Simulation summary

Compound  Space group  Theory  States at the Fermi level [per eV per atom]
SrRh6SbAs3  P-6m2  r²SCAN  0.52
Sn9Au4Ca11  Cmmm, No. 65  r²SCAN  0.37